monoclinic ordered Hf0.75Ti0.25S1.5Se0.5 (Cm), free-standing 2D crystal, 1 ML by HSE06+D3 → ionization potential (IP) 6.5 eV
tetragonal NbRh8 (110) surface (I4/mmm), 11.4 Å thick film by DFT (r2SCAN) → computed electronic band gap 0.0 eV